DFT results

| formula | symmetry | case | method | calculated E_gap [eV] |
|---|---|---|---|---|
| NaAg2Cl3 | I4/mmm | (100)-oriented surface, 7.8 Å thick | HSE | 3.2 |
| LaYBi | I4/mmm | (001)-oriented surface, 8.9 Å thick | HSEsol+SOC | 0.0 |
| BaPdAg2 | R-3m | (11-20)-oriented surface, 6.9 Å thick | HSE | 0.0 |
| Mn2ZnC | R-3m | - | r²SCAN | 0.0 |
| BeZnTe2 | P3m1 | (11-20)-oriented surface, 8.2 Å thick | HSE12s | 3.0 |
| FePt2Ni | - | (100) film, about 9 Å thick | r²SCAN | 0.0 |
| NaGdSe2 | R-3m | - | HSEsol | 2.3 |
| Pd2Ag2Al | I4/mmm | - | HSEsol | 0.0 |
| AgCu2Al | Pmmn | (100)-oriented surface, 4.3 Å thick | HSE | 0.0 |
| double perovskite Sr2LuBiO6 | - | - | HSE12s+SOC | 4.1 |
| Zr6VGa2 | - | (10-10) surface slab, slab thickness of about 13 Å, indexed in the ordered cell, Ga atoms nearest the surface replaced with Sn | r²SCAN | 0.0 |
| LaRuFeP2 | I-4m2 | - | HSE | 0.0 |
| Pd3Ag4 | Immm | (010)-oriented surface, 5.9 Å thick | GGA-PBEsol | 0.0 |
| ZrNbTiGe2 | Cmmm | - | PBEsol+DMFT | 0.0 |
| BaRhCu2 | R3m | (11-20)-oriented surface, 6.4 Å thick | DFT-LDA | 0.0 |
| MgScRhPd | F-43m | (110)-oriented surface, 8.9 Å thick | GGA-PBEsol | 0.0 |